DFT results

Crystal  Space group  Functional  Computed minimum direct band gap [eV]
ordered SnS1.5Se0.5  P3m1  GW (G₀W₀@PBE)  1.649